DFT results

MoS<sub>2</sub>Se<sub>2</sub>W in P-6m2, SL with (m, n) = (2, 2)
functional: MACE-MPA-0+D3(BJ) (machine-learned potential)
shear modulus (VRH average): 35.66 GPa
Hill-averaged Young's modulus: 87.74 GPa
elastic stiffness constant C<sub>11</sub>: 215.2 GPa
elastic stiffness constant C<sub>12</sub>: 45.14 GPa
elastic stiffness constant C<sub>13</sub>: 13.94 GPa
elastic stiffness constant C<sub>33</sub>: 46.21 GPa

C<sub>3</sub>Si<sub>2</sub>Ti in P6<sub>3</sub>mc
functional: PET-OMAD-S+D3(BJ) (machine-learned potential)
heat of formation: -0.14 eV atom⁻¹

CNNbTa in P3m1, SL with (m, n) = (2, 2)
functional: SevenNet-0 (machine-learned potential)
volume per atom: 11.2 Å³ per atom

HfZrTi2N2 in P21, 2 + 2 superlattice
functional: r2SCAN
calculated E<sub>g</sub>: 0.00 eV